InPd4Y5 in P4/mmm, no. 123, La incorporated on the Y sublattice (14-fold site), 1 in 20; r2SCAN+SOC; density of electronic states g(E) within roughly 0.4 eV on either side of the Fermi level 0.601 states/eV per atom
GaFe5Ti4 in P4/mmm, no. 123; PET-OMat-S (machine-learned potential); polycrystalline shear modulus in the Voigt-Reuss-Hill approximation 95.41 GPa; aggregate Young's modulus Y (VRH) 242.3 GPa; C11 330.2 GPa; C12 99.03 GPa; C13 94.30 GPa; C33 344.2 GPa
AuPdBaGe2 in Cmme, no. 67, K incorporated on the Ba sublattice, 1 in 6; r²SCAN; density of electronic states g(E) within roughly 0.4 eV on either side of the Fermi level 0.477 states/eV per atom
Zn9Pt2Sc3 in C2/m, no. 12, neutral Zn vacancy defect (8-fold site), 28-atom cell, from the pure elements; GGA-PBEsol; formation energy E_f 0.94 eV
Pt3Co in Pm-3m, no. 221, Mg incorporated on the Pt sublattice, 1 in 24; r²SCAN; density of electronic states g(E) within roughly 0.4 eV on either side of the Fermi level 0.743 states/eV per atom; spin polarization ratio near the Fermi energy -21.84 %; max. atomic spin moment ms 2.264 μB
TlBeBr3 in C2/m, no. 12, (001) face, 10.8 Å film; LDA; electron affinity 3.17 eV
Cd2Zn2Mn3Sc2 in Fmm2, no. 42; r²SCAN; density ρ 7.198 g/cm^3; mean distance to the closest neighbouring atom 2.600 Å; cell parameter a 4.843 Å; b-axis length 13.64 Å; unit-cell edge length c 8.526 Å; average distance from Zn to its 13 nearest neighbors 2.925 Å
Al8Mo2W in C2/m, no. 12, Hg incorporated on the Al sublattice (next to 8 Al, 3 Mo and 1 W), 1 in 24; GGA-PBEsol; energy of substitution 1.60 eV
Co4ZrHf2Si4 in Immm, no. 71; GGA-PBEsol; density of electronic states g(E) within roughly 0.4 eV on either side of the Fermi level 0.665 states/eV per atom
Sn2Ru in I4/mcm, no. 140, Fe incorporated on the Ru sublattice, 1 in 8; GGA-PBEsol; density of electronic states g(E) within roughly 0.4 eV on either side of the Fermi level 0.655 states/eV per atom; spin polarization ratio near the Fermi energy -10.82 %; total magnetization of the cell 2.469 μB; max. atomic spin moment ms 2.268 μB
CoFe6Mn in I4/mmm, no. 139; r²SCAN; cell parameter a 5.753 Å; unit-cell edge length c 5.764 Å
PtIr2 in I4/mmm, no. 139, (100) face, 5.5 Å film; optB88-vdW; density of electronic states g(E) within roughly 0.2 eV on either side of the Fermi level 1.649 states/eV per atom
alpha-Zr2N2S, (11-20) face, 7.2 Å film; LDA; electron affinity 3.74 eV
AlGa3P2Sb2 in Pmm2, no. 25, neutral antisite Ga on the Al sublattice, 32-atom cell; LDA; theoretical gap between the highest occupied and lowest unoccupied levels 0.108 eV
Y2Pd5Ge2 in P4/mmm; MACE-MPA-0 (machine-learned potential); polycrystalline shear modulus in the Voigt-Reuss-Hill approximation 38.03 GPa; aggregate Young's modulus Y (VRH) 102.7 GPa; C11 152.7 GPa; C12 78.39 GPa; C13 101.5 GPa; C33 167.2 GPa
BiAsSe3 in R3m, no. 160, sheet, 2 layers; vdW-DF-C09; theoretical minimum direct band gap 0.533 eV
BiSeBr in P3m1, no. 156, sheet, 4 layers; LDA; energy of cleavage 0.20 J/m²
KHBr2 in P6_3/mmc, no. 194, (11-20) face, 10.2 Å film; HSE; specific surface energy 0.10 J/m²
HgMg2Se3 in Cc, no. 9, (010) face, 19.1 Å film; MVS; electron affinity 3.92 eV
Ni2CaSiAs in I4mm, no. 107; HSE03; density of electronic states g(E) within roughly 0.4 eV on either side of the Fermi level 0.452 states/eV per atom
RaWF6 in R-3m, (11-20) surface, 11.4 Å film; r²SCAN; mean distance to the closest neighbouring atom 2.057 Å; vertical distance between the film's topmost and bottommost nuclei 10.70 Å; shortest interatomic contact 1.918 Å
Ga3NiRh2Hf3 in P31m, no. 157, neutral Rh vacancy defect, 27-atom cell; GGA-PBEsol; density of electronic states g(E) within roughly 0.4 eV on either side of the Fermi level 0.544 states/eV per atom
TiO2, (001) film, about 7 Å thick, with V for the outermost Ti; GGA-PBEsol; electron affinity 4.84 eV
Mg3Zn18S9PTe11 in Cm; HSE; theoretical largest energy gap near the Fermi level 1.913 eV; theoretical gap between the highest occupied and lowest unoccupied levels 0.000 eV